Rh3NbTi2 (space group P4/mmm, tetragonal)
functional: vdW-DF3-opt1
energy of formation: -0.7 eV/atom

Ti3Fe3Ir3In2Ga (space group Imm2)
functional: DFT-r2SCAN
energy of formation: -0.4 eV/atom

cadmium diarsenide (space group I4122, tetragonal)
functional: DFT-PBEsol
energy of formation: 0.0 eV/atom
lab value: formation enthalpy -18 kJ/mol

Rb2SnAs2 (space group Ibam)
functional: AM05
remark: doubtful: it includes the strain energy of another functional's geometry
energy of formation: -0.4 eV/atom

Hg3S2Se (space group C2/c)
functional: r²SCAN+rVV10
energy of formation: -0.2 eV/atom

Ga2AgSc (space group Fm-3m, cubic)
functional: MS2
remark: doubtful: it includes the strain energy of another functional's geometry
energy of formation: -0.4 eV/atom

calcium peroxide (space group Cmcm, orthorhombic)
functional: RPA@r²SCAN
remark: doubtful: it includes the strain energy of another functional's geometry
energy of formation: -2.1 eV/atom
lab value: CaO2 (I4/mmm): formation enthalpy -157.5 kcal/mol

PdWTi2 (space group P4/mmm, tetragonal)
functional: LAK
energy of formation: -0.3 eV/atom